Computed values

Li₂Fe₃Ni₉AlP₆ [P6̄] was studied in r2SCAN, where its density equals 6.17 g/cm³, its cohesive energy equals 4.51 eV/atom and its states at Fermi level equals 0.489 per eV per atom.
TlDyTe₄ [P4/nbm] was studied in HSE06 (remark: 4f levels left out), where its theoretical band gap equals 0.51 eV.
Within r2SCAN+rVV10, calcium hexafluoroplumbate (CaPbF₆) [R3̄] is found to have an energy of formation of -2.93 eV/atom.
Within r2SCAN+U, AgFeF₅ [C2/m] is found to have a density of 4.29 g/cm³ and an energy above competing phases of 21 meV/atom.